DFT results

crystal, symmetry, system, method, remark, result
UCdO4, Cmmm, T = 300 K, r²SCAN, -, κ_lat (a axis) 8.4 W m-1 K-1; b-direction phonon thermal conductivity k_ph 6.0 W m-1 K-1; phonon thermal conductivity parallel to c 13 W m-1 K-1
RhBO3, R-3c, T = 600 K, r²SCAN, -, κ_lat (a axis) 28 W m-1 K-1; b-direction phonon thermal conductivity k_ph 28 W m-1 K-1; phonon thermal conductivity parallel to c 25 W m-1 K-1
Sr2SeO4F2, C2/c, T = 300 K, r²SCAN, -, lattice heat conductivity 2.1 W m-1 K-1; isotopically pure κ_ph 2.1 W m-1 K-1; phonon thermal conductivity for a grain size of 100 nm 1.8 W m-1 K-1; thermal diffusivity of the lattice 0.90 mm²/s; ρc_v 2.29 MJ/(m³ K); heat-capacity-weighted anharmonic phonon linewidth as a percentage of frequency 2.9
Ba3V2O18P4, P-1, T = 300 K, r²SCAN, -, κ_lat (a axis) 1.5 W m-1 K-1; b-direction phonon thermal conductivity k_ph 0.90 W m-1 K-1; phonon thermal conductivity parallel to c 0.87 W m-1 K-1
La3WO6(BO3), P63, at 300 K, r²SCAN, -, lattice heat conductivity 1.4 W m-1 K-1; isotopically pure κ_ph 1.5 W m-1 K-1; phonon thermal conductivity for a grain size of 100 nm 1.2 W m-1 K-1; thermal diffusivity of the lattice 0.63 mm²/s; ρc_v 2.27 MJ/(m³ K); heat-capacity-weighted anharmonic phonon linewidth as a percentage of frequency 3.6
SrScO5As, C2/c, T = 600 K, r²SCAN, -, lattice heat conductivity 1.7 W m-1 K-1; isotopically pure κ_ph 1.7 W m-1 K-1; phonon thermal conductivity for a grain size of 100 nm 1.6 W m-1 K-1; thermal diffusivity of the lattice 0.61 mm²/s; ρc_v 2.77 MJ/(m³ K); heat-capacity-weighted anharmonic phonon linewidth as a percentage of frequency 7.1
Ir2EuP2, P3_221, T = 300 K, r²SCAN, -, κ_lat (a axis) 4.3 W m-1 K-1; b-direction phonon thermal conductivity k_ph 4.3 W m-1 K-1; phonon thermal conductivity parallel to c 7.9 W m-1 K-1
CoMn2Ge, Imm2, T = 600 K, r²SCAN, "metallic, and in good metals electrons carry most of the heat; the lattice part leaves out scattering by electrons, so may be too high", lattice heat conductivity 3.3 W m-1 K-1; isotopically pure κ_ph 3.3 W m-1 K-1; phonon thermal conductivity for a grain size of 100 nm 3.0 W m-1 K-1; thermal diffusivity of the lattice 1.1 mm²/s; ρc_v 3.11 MJ/(m³ K); heat-capacity-weighted anharmonic phonon linewidth as a percentage of frequency 3.8
RbGdO2, R-3m, at 300 K, r²SCAN, -, κ_lat (a axis) 8.6 W m-1 K-1; b-direction phonon thermal conductivity k_ph 8.6 W m-1 K-1; phonon thermal conductivity parallel to c 3.7 W m-1 K-1
SrBPO5, P3121, at 300 K, r²SCAN, -, κ_lat (a axis) 0.95 W m-1 K-1; b-direction phonon thermal conductivity k_ph 0.95 W m-1 K-1; phonon thermal conductivity parallel to c 3.4 W m-1 K-1
BeMgS2, Cm, T = 300 K, r²SCAN, -, κ_lat (a axis) 18 W m-1 K-1; b-direction phonon thermal conductivity k_ph 26 W m-1 K-1; phonon thermal conductivity parallel to c 21 W m-1 K-1
TaCuK2Se4, Fddd, T = 300 K, r2SCAN+rVV10, -, lattice heat conductivity 0.64 W m-1 K-1; isotopically pure κ_ph 0.64 W m-1 K-1; phonon thermal conductivity for a grain size of 100 nm 0.55 W m-1 K-1; thermal diffusivity of the lattice 0.46 mm²/s; ρc_v 1.39 MJ/(m³ K); heat-capacity-weighted anharmonic phonon linewidth as a percentage of frequency 5.9
Cr4GaNiSe8, F-43m, T = 600 K, r²SCAN, -, lattice heat conductivity 4.8 W m-1 K-1; isotopically pure κ_ph 4.9 W m-1 K-1; phonon thermal conductivity for a grain size of 100 nm 3.1 W m-1 K-1; thermal diffusivity of the lattice 2.4 mm²/s; ρc_v 2.00 MJ/(m³ K); heat-capacity-weighted anharmonic phonon linewidth as a percentage of frequency 1.5
InCdAgSe3, Cm, T = 300 K, r2SCAN+rVV10, -, lattice heat conductivity 0.80 W m-1 K-1; isotopically pure κ_ph 0.80 W m-1 K-1; phonon thermal conductivity for a grain size of 100 nm 0.67 W m-1 K-1; thermal diffusivity of the lattice 0.56 mm²/s; ρc_v 1.43 MJ/(m³ K); heat-capacity-weighted anharmonic phonon linewidth as a percentage of frequency 5.3
scheelite-type YAsO4, -, T = 300 K, r²SCAN, -, κ_lat (a axis) 13 W m-1 K-1; b-direction phonon thermal conductivity k_ph 13 W m-1 K-1; phonon thermal conductivity parallel to c 8.9 W m-1 K-1
Ge2TeS, P2_1/m, T = 300 K, r²SCAN, -, κ_lat (a axis) 1.3 W m-1 K-1; b-direction phonon thermal conductivity k_ph 1.7 W m-1 K-1; phonon thermal conductivity parallel to c 0.47 W m-1 K-1